LAK predicts that Ir4Bi4TeS3 (R3) has a formation enthalpy of -0.2 eV atom⁻¹.
HSE06 gives CrSnInCl6 (No. 143) (shear strain of +4.5% between the [1-100] and [11-20] directions) a calculated energy gap of 2.7 eV.
LDA gives TaMnGe (P-62m) a magnetic moment of 0.2 μB per atom.
r2SCAN gives YAlCo (No. 62) a cell volume per atom of 18 Å^3/atom.